- CdSiP2 in I-42d, uniaxially strained by -0.8% along [110]: PBEsol effective mass of electrons 0.34 m_e
- Xe in P63/mmc: HSE06+D3 effective mass of electrons 0.45 m_e
- NaSbO3 in Cmcm, uniaxially strained by -1% along [010]: LAK effective mass of electrons 0.42 m_e
- In2Al2STe3 in P3m1, biaxial ε_∥ = -1%, (0001) plane: HSE06+D3 effective mass of electrons 0.23 m_e
- Mg5ZnSSe5 in R3: r2SCAN effective mass of electrons 0.21 m_e
- CdHg3MgSe5 in Imm2: r2SCAN (remark: doubtful: the gap is so narrow that the bands may be inverted) effective mass of electrons 0.04 m_e
- C11H17NS3 in P1: HSE06+D3 (remark: doubtful) effective mass of electrons 5.52 m_e
- Mg3Cd3S4Se2 in P3m1, biaxial ε_∥ = -1.5%, (0001) plane: GLLB-SC effective mass of electrons 0.23 m_e